## β-GaCo, (110) slab, d$_{slab}$ = 4.1 Å
WC results
remark: doubtful
electronic density of states near the Fermi level (within about 0.2 eV): 1.511 states/eV per atom

## TiNiSi$_{2}$ (Pmmn, No. 59), (100) slab, d$_{slab}$ = 5.8 Å
PBEsol results
electronic density of states near the Fermi level (within about 0.2 eV): 0.546 states/eV per atom